Computed values

Measurements on In2Se3 (R-3m) find a band gap of 1.31 eV (β). At the TASK level, 3R beta-In₂Se₃ shows a calculated E_g of 1.18 eV.
At the r2SCAN level, ScMgB₄ (space group P6/mmm) shows a crystallographic density D_x of 3.17 g/cm³, a ΔE vs. competing phases of 8 meV atom⁻¹, a crystal binding energy relative to isolated atoms of 5.62 eV atom⁻¹ and a total DOS at the Fermi energy of 0.18 per eV per atom.
According to r2SCAN, ZnBeS₂ (space group P4̄m2) has a calculated lowest direct bandgap of 3.64 eV.
At the r2SCAN+rVV10 level, CuMgInTe₃ (space group Cm) shows a shear elastic modulus of 18 GPa and a Young's modulus (Y) of 47 GPa.
According to HSE06, Zn₂In₂RhVO₉ (space group C2/m) has a ΔH_f of -1.60 eV atom⁻¹.
At the r2SCAN level, As4S5 (space group P21/m) shows an ion-clamped dielectric constant (r²SCAN) of 5.79.
According to HSE06, BeP₂ (space group I4₁/a) has a magnetic moment per atom of 0.00 μ_B/atom.
At the an optimally tuned hybrid with spin-orbit coupling level, Zn₃InAlO₆ (space group R3m) shows a calculated E_g of 4.23 eV.
At the Boltzmann equation in PET-MAD, on a structure that the potential relaxed and DFT didn't level, NaTlZn₃O₄ (space group P2₁/c) (temperature: 300) shows a mean LTC at 300 K (phonon Boltzmann equation, machine-learned force field) of 0.84 W/(m·K), a lattice thermal conductivity along the most conductive direction at 300 K from the Boltzmann transport equation with a machine-learned potential of 0.97 W/(m·K), a κ_L along the lowest-κ direction at 300 K (MLIP, BTE) of 0.76 W/(m·K), a MLIP-based Boltzmann-transport lattice thermal conductivity anisotropy (highest/lowest direction) at 300 K of 1.28, a Tr(κ_L)/3 of the isotope-pure crystal at 300 K from the phonon Boltzmann equation with an ML interatomic potential of 0.84 W/(m·K) and an average phonon broadening relative to mode frequency at 300 K from the BTE with a machine-learning force field of 5.41 %.
At the r2SCAN+rVV10 level, Y4Rh3PtSbTe3 (space group R3m) (temperature: 300) shows a r2SCAN Boltzmann-transport lattice thermal conductivity κ_l along the best-conducting direction at 300 K of 3.49 W/(m·K), an average lattice thermal conductivity κ_L at 300 K without isotope scattering (Boltzmann transport equation, r2SCAN) of 3.43 W/(m·K), a four-phonon contribution to the total scattering rate of heat-carrying phonons at 300 K (BTE, r2SCAN) of 7.3 %, a Λ_50 at 300 K (phonon BTE, r2SCAN) of 38.9 nm, a κ_L along a at 300 K (BTE, r2SCAN) of 3.36 W/(m·K) and a κ_lat,b (300 K, BTE, r2SCAN) of 3.36 W/(m·K).
At the Boltzmann equation in PET-OMat, on a structure that the potential relaxed and DFT didn't level, AgFeO₂ (space group R3̄m) (temperature: 300) shows a mean LTC at 300 K (phonon Boltzmann equation, machine-learned force field) of 19.06 W/(m·K), a lattice thermal conductivity along the most conductive direction at 300 K from the Boltzmann transport equation with a machine-learned potential of 25.07 W/(m·K), a κ_L along the lowest-κ direction at 300 K (MLIP, BTE) of 16.06 W/(m·K), a MLIP-based Boltzmann-transport lattice thermal conductivity anisotropy (highest/lowest direction) at 300 K of 1.56, a Tr(κ_L)/3 of the isotope-pure crystal at 300 K from the phonon Boltzmann equation with an ML interatomic potential of 19.26 W/(m·K) and an average phonon broadening relative to mode frequency at 300 K from the BTE with a machine-learning force field of 1.69 %.
According to r2SCAN+rVV10, ordered GaSb₀.₂₅As₀.₇₅ (space group P4̄3m) has a bulk elastic modulus of 69 GPa.
According to optB86b-vdW, ReB2-type RuB₂ has a magnetic moment per atom of 0.00 μ_B/atom.
According to r2SCAN+U, BiCu₄Ti₂TaO₁₂ (space group P1) has a ΔH_f of -2.01 eV atom⁻¹.
According to r2SCAN+rVV10, Rb₂CuTaTe₄ (space group Fddd) has a shear elastic modulus of 6 GPa.
According to a learned potential, on a structure that the potential relaxed and DFT didn't, VSiB (space group Cmcm) has a volume after relaxation with a machine-learning interatomic potential instead of DFT of 9.97 A^3/atom, an E_f (MLIP energy and geometry, not DFT-relaxed) of -0.530 eV atom⁻¹ and an energy relative to competing phases from a machine-learning potential, on a geometry optimized with the potential but not with DFT of 47 meV atom⁻¹.